First-principles data

the LiCoAs (001) surface [P4/nmm, #129] (film 12.1 angstroms in thickness) was studied in PBEsol, where its E<sub>surf</sub> equals 0.44 J m-2.

Within PBEsol, neutral niobium on the tantalum site (Nb<sub>Ta</sub>) (site 2 of 2) in TaNbN<sub>2</sub> [Pmm2, #25] (periodic cell with 24 atoms) is found to have an electronic DOS in a window of about ±0.4 eV centered on the Fermi energy of 0.099 states/eV per atom.

the wurtzite ZnS (11-20) surface (film 5.7 angstroms in thickness) was studied in Stillinger-Weber (force field), where its E<sub>surf</sub> equals 1.19 J m-2.

A neutral Au vacancy in AuBeSb [Cmc21] (24-atom cell) was studied in revPBE, where its electronic DOS in a window of about ±0.4 eV centered on the Fermi energy equals 0.132 states/eV per atom.

Within PBE+D3(BJ), a freestanding sheet of InGaSeTe [Cm, #8] (1 layer thick) is found to have an E<sub>vac</sub> − E<sub>VBM</sub> of 5.45 eV.

Within HSE06@PBE, the (11-20) surface of Ga3P2As [P3m1] (7.8 Å film) is found to have an E<sub>vac</sub> − E<sub>VBM</sub> of 5.59 eV.

A sheet of In4Ga2TeSe5 [Cm] (2 layers) was studied in HSE06@PBE, where its E<sub>vac</sub> − E<sub>VBM</sub> equals 5.84 eV.

Rb<sub>2</sub>CrF<sub>6</sub> [Fm-3m, #225] was studied in PBE (remark: doubtful), where its electronic DOS in a window of about ±0.4 eV centered on the Fermi energy equals 0.425 states/eV per atom and its spin polarization near the Fermi level equals 100 %.

Within PBE, a neutral indium vacancy defect (Vac<sub>In</sub>) in InAlO<sub>3</sub> [C2/m, #12] (30 atoms per supercell, pure elements as reference) (remark: doubtful: it includes the strain energy of another functional's geometry) is found to have a defect formation enthalpy ΔH<sub>f</sub> of 8.50 eV.

the Pt<sub>4</sub>InSb (010) surface [C2/m, #12] (film 4.0 angstroms in thickness) was studied in PBEsol, where its calculated electronic band gap equals 0.00 eV.

The (010) surface of NbW2Mo3 [Cmm2] (6.8 Å film) was studied in r2SCAN, where its work function equals 4.78 eV.

Neutral gallium on the indium site (Ga<sub>In</sub>) in InGa<sub>2</sub>AlP<sub>4</sub> [P-4m2, #115] (32 atoms per supercell, pure elements as reference) was studied in PBEsol, where its defect formation enthalpy ΔH<sub>f</sub> equals -0.46 eV.

GaVC2 [R3m] was studied in optB86b-vdW, where its conduction-band effective mass equals 0.56 m₀.

The (11-20) surface of Si2CGe [R3m] (6.9 Å film) was studied in PBE, where its E<sub>surf</sub> equals 0.54 J m-2.

Within r2SCAN, the cubic AlN (110) surface [F-43m, #216] (film 18.6 angstroms in thickness) is found to have a calculated electronic band gap of 3.32 eV. In the lab, bulk AlN (zinc blende, F-43m) shows a band gap of 5.34 eV (indirect).

Within SevenNet-0 (machine-learned potential), a neutral oxygen interstitial (O<sub>i</sub>) in HfN [P6<sub>3</sub>/mmc, #194] (36-atom host supercell, Hf-rich regime) is found to have a defect formation enthalpy ΔH<sub>f</sub> of -1.28 eV.

Within PBE, a zinc-for-copper substitution (Zn<sub>Cu</sub>) (site 4 of 4) in CuI [R3m, #160] (6.25% Zn doping) (remark: doubtful: the moment doesn't fit the electron count, so bands are partly filled on this k-mesh) is found to have a net μ<sub>spin</sub> per cell of 0.556 Bohr magnetons and a max. atomic spin moment m<sub>s</sub> of 0.335 Bohr magnetons.

Within PBEsol, the KSbS<sub>2</sub> (001) surface [C2/c, #15] (film 8.8 angstroms in thickness) is found to have a CBM depth below vacuum of 3.39 eV.

Within MACE-MPA-0 (machine-learned potential), Al<sub>8</sub>As<sub>3</sub>PSb<sub>4</sub> [R3m, #160] is found to have a V/N of 25.9 Å^3/atom.

A neutral I-on-Ag antisite in CsAg2I3 [Cmcm] (24-atom cell, from the pure elements) was studied in r2SCAN (remark: doubtful: it includes the strain energy of another functional's geometry), where its defect formation enthalpy ΔH<sub>f</sub> equals 0.70 eV.

An antimony-for-silicon substitution (Sb<sub>Si</sub>) (6-fold site) in NbReSi [P31m, #157] (sublattice concentration 1/9) was studied in r2SCAN, where its a-axis length equals 6.773 Å, its c-axis lattice parameter equals 3.479 Å, its average nearest-neighbor distance at the 6-coordinate dopant site equals 2.675 Å and its ΔV/V (per-atom volumes) equals 3.461 %.

Within PBE+D3(BJ), the (001) surface of α-cristobalite SiO2 [P43212] (8.8 Å film) is found to have an E<sub>vac</sub> − E<sub>VBM</sub> of 8.10 eV. Experimentally, SiO2 (amorphous) has an ionisation energy of 9.4 eV.

GeSb2Te4 [R-3m] was studied in PET-OMAD-S (machine-learned potential), where its enthalpy of formation equals -0.03 eV per atom. Measurements on it find a formation enthalpy of -79.14 kJ/mol (layered tetradymite-like, 298 K, silver-saturated, extrapolated from 455-505 K, EMF of galvanic cells).

Within PBEsol, a neutral Si vacancy (4-fold site) in CoNiSi4 [R-3m] (24-atom cell) is found to have an electronic DOS in a window of about ±0.4 eV centered on the Fermi energy of 0.317 states/eV per atom.

Within PBE, HfZr [P-6m2] is found to have an electronic DOS in a window of about ±0.2 eV centered on the Fermi energy of 0.911 states/eV per atom and an average band velocity magnitude at E<sub>F</sub> of 3.301 10⁵ m/s.

Within PBE+D3(BJ), a freestanding sheet of Bi<sub>2</sub>Sb<sub>2</sub>S<sub>3</sub>Te<sub>3</sub> [C2/m, #12] (1 layer thick) is found to have an E<sub>vac</sub> − E<sub>VBM</sub> of 5.41 eV.

Zn substituting for Au (13-fold site) in Au5Cd8 [I-43m] (1 in 10) was studied in PBE (remark: doubtful), where its electronic DOS in a window of about ±0.4 eV centered on the Fermi energy equals 0.183 states/eV per atom.

Mg<sub>2</sub>Ge<sub>2</sub>C<sub>2</sub>SeS [Fmm2, #42] was studied in rSCAN, where its enthalpy of formation equals -0.09 eV per atom.

Within r2SCAN, neutral interstitial magnesium (Mg<sub>i</sub>) in Mg<sub>2</sub>Cd<sub>3</sub>Te<sub>5</sub> [Cm, #8] (30 atoms per supercell, pure elements as reference) is found to have a defect formation enthalpy ΔH<sub>f</sub> of 1.57 eV.

A sheet of MgCl2 was studied in HSE06, where its E<sub>vac</sub> − E<sub>VBM</sub> equals 9.20 eV.

Within HSE06@PBE, the Li<sub>2</sub>TaNbO<sub>6</sub> (11-20) surface [R-3, #148] (film 10.4 angstroms in thickness) (remark: doubtful: the cells may differ in a second way, such as a distortion that only some of them made, so their differences needn't come from the stated change) is found to have a calculated electronic band gap of 5.14 eV.

Within PW91, PtRu<sub>2</sub>GaAl<sub>2</sub> [Cmmm, #65] is found to have a total density of states (TDOS) at E<sub>F</sub> of 0.217 states/eV per atom.